DFT results

DFT-r2SCAN predicts that the Al2 Ge1 Ti1 (114) surface (I4/mmm) has a work function Φ of 4.31 eV.
DFT-r2SCAN gives the Ca2 Rh3 Si1 (10-11) surface (R-3m) a work function Φ of 2.59 eV.
DFT-r2SCAN gives the Al3 Ca1 (041) surface (Cmcm) a work function Φ of 3.39 eV.
DFT-r2SCAN gives the Fe3 Ni1 Zr2 (21-30) surface (P6_3/mmc) a work function Φ of 3.81 eV.